[one-shot HSE06 on r2SCAN+rVV10 orbitals and geometries] vacuum-separated Hf0.5Zr0.5O2 (100) slab containing 6 cation planes and constructed from the antipolar orthorhombic structure (space group Pbca), indices based on a 10.0 × 5.2 × 5.1 Å unit cell, alternating Hf/Zr layers, 2 NH substituted for O per 27 Å² on each side (remark: not checked against measurements; sensitive to the arrangement of H; the k-mesh can miss a band edge): ionisation energy (mean of both faces) = 6.26 eV, electron affinity (mean of both faces) = 1.55 eV, calculated band gap (counting any surface states) = 4.7 eV
[transition-state theory on optB88-vdW//r2SCAN+rVV10] non-crystalline SiO2 with 4.1 surface OH groups per square nanometer, reaction O-H* + HfCl4 → O-HfCl3* + HCl at a full inhibitor layer of 1,2,4-triazole (bound by triazole + OH* → C2H2N3* + H2O; 3.4 per nm²), less one molecule per cell,, 10 Pa gas pressure, 1.45 nm² cell (remark: not checked against measurements; one patch of a glass that a learned potential made; the slab has a lower form; with estimated vibrations): log10 of the net rate per site in s⁻¹, ignoring competing reactions (150 °C) = 3.7, log10 of the net rate per site in s⁻¹, ignoring competing reactions (250 °C) = 4.1, log10 of the net rate per site in s⁻¹, ignoring competing reactions (350 °C) = 4.1
[RPBE//rev-vdW-DF2] CH2C(ads) → CHC(ads) + H(ads) on the Ni(111) surface: activation barrier from the adsorbed reactant = 1.01 eV
[transition-state theory on rev-vdW-DF2//r2SCAN+rVV10] non-crystalline Al2O3 with 7.2 surface OH groups per square nanometer, reaction O-H* + MoO2Cl2 → O-MoO2Cl* + HCl at a full inhibitor layer of benzotriazole (bound by benzotriazole + OH* → C6H4N3* + H2O; 3.6 per nm²), less one molecule per cell,, 10 Pa gas pressure, 1.11 nm² cell (remark: not checked against measurements; one patch of a glass that a learned potential made; the slab has a lower form; with estimated vibrations): Arrhenius activation energy of the reaction from the adsorbed state (400 °C) = 1.01 eV, log10 of the rate constant of the reaction from the adsorbed state in s⁻¹ (400 °C) = 5.7, log10 of the reverse rate constant in s⁻¹ (400 °C) = 11.3, log10 of the reaction probability per collision (400 °C) = -4.2